Formula & Symmetry & Case & Functional & Remark & Result \\
\hline
rhombohedral NbZrHfN$_{2}$ & R3m & N-site B (next to 3 Hf and 3 Zr), dopant: B, 12.5% & r2SCAN+SOC & - & density of states within about 0.4 eV of the Fermi level 0.339 states/eV per atom \\
monoclinic PbCO$_{2}$Cl & C2/m & (110)-oriented surface, d$_{slab}$ = 12.4 Å & DFT-HSE06 & - & calculated band gap 4.49 eV \\
tetragonal Ga$_{3}$ZnCo$_{4}$ & P4/mmm & (110)-oriented surface, d$_{slab}$ = 8.0 Å & DFT-PBEsol & - & calculated band gap 0.00 eV \\
tetragonal NiCs$_{2}$H$_{4}$ & I4/mmm & (100)-oriented surface, d$_{slab}$ = 15.2 Å & DFT-HSE06 & - & calculated band gap 2.59 eV \\
orthorhombic Pt$_{3}$Ti$_{4}$Ta & Cmmm & - & LAK & doubtful: it includes the strain energy of another functional's geometry & energy of mixing from Ta5Pt3 and Ti5Pt3 in the Cmmm structure -0.496 meV/atom \\
tetragonal UAsSb & P4/nmm & As-site Si, site fraction 1/8 & DFT-PBEsol & - & substitution energy 1.43 eV \\
tetragonal Nb$_{2}$TaSi$_{2}$ & P4/mbm & (100)-oriented surface, d$_{slab}$ = 10.0 Å & PET-OMat-S (machine-learned potential) & - & surface energy 2.45 J/m² \\
triclinic ordered MoS$_{0.25}$Se$_{1.25}$Te$_{0.5}$ & P1 & neutral Se monovacancy (site 3 of 5), simulation box of 24 atoms & DFT-r2SCAN & - & calculated gap between filled and empty levels 0.097 eV \\
triclinic Bi$_{3}$Sb$_{3}$S$_{2}$Te$_{7}$ & P1 & isolated sheet, thickness of 2 layers & HSE06+D3 & doubtful & electron affinity 4.11 eV \\
hexagonal Bi$_{3}$Ca$_{5}$ & P6$_{3}$/mcm & Bi-site Cd, site fraction 1/12 & r2SCAN+SOC & - & density of states within about 0.4 eV of the Fermi level 0.321 states/eV per atom \\
tetragonal TaHfSe & P4/nmm & isolated sheet, 1-layer & r2SCAN+rVV10 & doubtful: it includes the strain energy of another functional's geometry & formation energy -0.81 eV per atom \\
SrAg2GeSi & I4mm & - & DFT-r2SCAN & - & density of states within about 0.2 eV of the Fermi level 0.287 states/eV per atom \\
Mg4Rh3Cu & I4/mmm & (100) surface, 8.7 Å film & r2SCAN+rVV10 & - & work function 4.20 eV \\
hexagonal CoRu$_{3}$ & P6$_{3}$/mmc & - & MS0 & - & density of states within about 0.2 eV of the Fermi level 0.870 states/eV per atom \\
Ti2Ta2Ru3Cu & R3m & - & EV93 & - & density of states within about 0.4 eV of the Fermi level 0.707 states/eV per atom \\
monoclinic Al2Te2ClI & Cm, No. 8 & - & DFT (LDA) & - & calculated widest gap near the Fermi level 1.657 eV; calculated gap between filled and empty levels 1.657 eV \\
NiAl5 & P-3m1 & - & MACE-MPA-0 (machine-learned potential) & - & elastic constant C44 34.79 GPa; Poisson's ratio (Hill average) 0.342; longitudinal speed of sound in a polycrystal 6.155 km/s; transverse speed of sound in a polycrystal 3.018 km/s; elastic Debye temperature 407.7 K \\
cubic Ga$_{3}$RuSc & Pm$\bar{3}$m & Ga-site Sn (14-fold site), site fraction 1/18 & DFT (LDA) & doubtful: it includes the strain energy of another functional's geometry & substitution energy -0.12 eV \\
YbPtGe & Pnma & (001) surface, 3.7 Å film & TM & doubtful: it includes the strain energy of another functional's geometry & surface energy 1.41 J/m² \\
Y3RuO6 & R-3 & - & r2SCAN0 & - & calculated gap between filled and empty levels 3.325 eV; largest spin moment on one atom 1.727 μB \\
dugganite-type V$_{2}$Zn$_{3}$Pb$_{3}$TeO$_{14}$ & - & Pb-site Al, site fraction 1/6 & DFT-PBEsol & - & net spin moment of the cell 1 μB; largest spin moment on one atom 0.144 μB \\
Li2TlAsI6 & R-3 & (11-20) surface, 10.8 Å film & DFT (LDA) & - & electron affinity 4.51 eV \\
monoclinic ordered HfS$_{1.5}$Se$_{0.5}$ & P2$_{1}$/m & isolated sheet, thickness of 3 layers & HSE06+D3 & - & mean distance to the nearest neighbour 2.552 Å; height between the outermost atoms 15.38 Å; mean spacing of the layers 6.173 Å \\
IrNi & I41/amd & - & DFT-PBEsol & - & density of states within about 0.2 eV of the Fermi level 1.091 states/eV per atom; mean Fermi velocity 3.473 10⁵ m/s; shear modulus (Hill average) 147.5 GPa; Young's modulus (Hill average) 383.0 GPa; elastic constant C11 432.8 GPa; elastic constant C12 261.1 GPa \\